Calculated properties

PBEsol on HSE06 geometries run on 3C-SiC (F-43m), Co on Si's site, 3C polytype, charge 0, spin 1/2, about Cs symmetry, nucleus: Si with 4 C at 1.88 to 1.90 Å, 3.08 Å from the atom with the most spin, mean of 2 alike, the higher in isotropic coupling's size of 2 such (remark: another electronic state than HSE06's; the isotropic part lacks core polarization) finished: isotropic HFCC of ²⁹Si = -3.84 MHz, anisotropic ²⁹Si hyperfine constant b (A∥ = a + 2b) = 0.10 MHz